compound & system & theory & remark & result \\
\hline
a-SiO$_2$ terminated by OH at an areal density of 4.1 nm⁻² & band of the bend of OH bonded to Si (one mode per cell) at the reacting site after the step O-H* + SiMe3Cl → O-SiMe2Cl* + CH4, simulation cell of 1.5 nm² & r2SCAN+rVV10 & such values missed their lab check in r2SCAN+rVV10; one small patch, and a learned potential made the glass; the product may have lower forms & ν̃_harm 996 1/cm; harmonic freq. (deuterated, H → D) 780 1/cm \\
silicon (001) (clean, 2x1 reconstruction) & gain peak (mostly the scissor of PH2 bonded to Si) in the infrared difference spectrum (after less before, reacting groups only, field normal to the surface, 20 cm-1 line width) of the step PH3(g) → PH2* + H* (at the two atoms of one dimer (bare Si and bare Ge)), simulation cell of 2.4 nm² & r2SCAN+rVV10 & the product may have lower forms & ν̃_harm 1072 1/cm \\
hydroxylated monoclinic HfO2(-111), with 2.3 terminal OH and 2.3 bridging OH per nm² & band of the antisymmetric C-O stretch of O bonded to C and Hf (one mode per cell) at the reacting site after the step OH* + CF3COOH → O2CCF3* + H2O, 1.3 nm² cell & PBEsol & such values missed their lab check in r2SCAN+rVV10; the product may have lower forms & ν̃_harm 1633 1/cm \\
β-Si$_3$N$_4$(0001) surface terminated with 6.0 NH$_2$ and 6.0 NH per nm² & band of the antisymmetric N-H stretch of NH2 bonded to Si (one mode per cell) at the reacting site after the step N-H* + MoF6 → N-MoF5* + HF, simulation cell of 1.5 nm² & PBEsol & such values missed their lab check in r2SCAN+rVV10; the product may have lower forms & ν̃_harm 3503 1/cm \\